Computed values

ZrNbCN (space group P4mm), ordered P4mm structure with 33% unlike-atom pairs | PET-OMAD-S (machine-learned potential) | E − E(P4mm order, 17% unlike pairs) -16.63 meV per atom